Simulation summary

At the MEAM (force field) level, bcc iron (+0.75% uniaxial deformation along [110]) shows an E_strain of 0.479 meV per atom and a tension-positive uniaxial stress of 1.742 GPa. At the PBEsol level, CdZn2O3 (P6_3mc) (+0.8% uniaxial deformation along [0001]) shows an E_strain of 0.287 meV per atom and a tension-positive uniaxial stress of 1.083 GPa.